W2Mo2S7Se (space group Pm), sheet, 1 layer; PBE+D3(BJ) (remark: doubtful); E_vac − E_VBM 5.57 eV
YNaOS (112̄0) (space group P3m1), 4.2 Å thin film; HSE06@PBE; E_vac − E_VBM 5.74 eV
Ga₃Al₂As₅ (100) (space group Imm2), 8.1 Å thin film; GGA-PBE; E_vac − E_VBM 5.14 eV
Hg₂MgSTe₂ (100) (space group Imm2), 8.9 Å thin film; GGA-PBEsol; E_vac − E_VBM 5.28 eV